| formula | case | method | remark | energy of the +1/0 transition level relative to the valence-band edge of Si0.75Ge0.25 [eV] |
|---|---|---|---|---|
| a Si vacancy near the interface of SiO2 on Si0.75Ge0.25(001) strained to Si | 3.5 Å into the Si0.75Ge0.25 from interface 1, at a site bonded to 1 Ge + 3 Si | TASK | one site in one model; one charge is only metastable; a nearby site is lower; a lower state of another sort isn't counted; includes a wider rearrangement of the stack; the same calculation in HSE06 missed its lab check | -0.53 |